DFT (PBEsol) run on Pb6CdSe7 (I4/mmm) finished: hole mass (harmonic mean over directions) = 0.153 m_e, shear modulus (Hill average) = 27.87 GPa, Young's modulus (Hill average) = 71.13 GPa, elastic constant C11 = 89.03 GPa, elastic constant C12 = 53.96 GPa
r2SCAN meta-GGA run on Ta2CaO6 (C2/m, monoclinic) (remark: doubtful) finished: hole mass (harmonic mean over directions) = 1.424 m_e
DFT (PBEsol) run on GaBa2K2BO6 (Cm, monoclinic) (remark: doubtful) finished: hole mass (harmonic mean over directions) = 4.794 m_e
r2SCAN meta-GGA run on SrAs2Se2S2 (P1, triclinic) (remark: doubtful) finished: hole mass (harmonic mean over directions) = 1.318 m_e
HLE16 run on AuAg3S2 (R32, rhombohedral) finished: hole mass (harmonic mean over directions) = 1.243 m_e
DFT (PBEsol) run on NbYO4 (Cmmm, orthorhombic) finished: hole mass (harmonic mean over directions) = 2.250 m_e, shear modulus (Hill average) = 77.61 GPa, Young's modulus (Hill average) = 203.9 GPa, Poisson's ratio (Hill average) = 0.313, longitudinal speed of sound in a polycrystal = 7.408 km/s
DFT (PBEsol) run on Be2SrPAs (I4mm, tetragonal) finished: hole mass (harmonic mean over directions) = 0.174 m_e
r2SCAN meta-GGA run on SnZn3SSe3 (P3m1) finished: hole mass (harmonic mean over directions) = 0.439 m_e
DFT (PBEsol) run on KHCl2 (I4/mcm, tetragonal) (remark: doubtful) finished: hole mass (harmonic mean over directions) = 1.304 m_e
AM05 run on Sc3Na2CsSe6 (Cm, monoclinic) (remark: doubtful) finished: hole mass (harmonic mean over directions) = 0.445 m_e
mTASK run on ordered CaS0.8Se0.2 (C2/m, monoclinic) finished: hole mass (harmonic mean over directions) = 0.647 m_e
r2SCAN+D3(BJ)-ATM run on CsHTe (P21/m, monoclinic) finished: hole mass (harmonic mean over directions) = 0.791 m_e